DFT results

Au2SbI in #12 by r²SCAN+rVV10 => mass per unit volume 9.60 g/cm^3, energy relative to competing phases 55 meV per atom, E_coh 3.05 eV per atom, DOS at E_F 0.18 per eV per atom
lithium holmium germanide (LiHoGe) in #189 by DFT-r2SCAN => mass per unit volume 6.77 g/cm^3, energy relative to competing phases -86 meV per atom, DOS at E_F 0.04 per eV per atom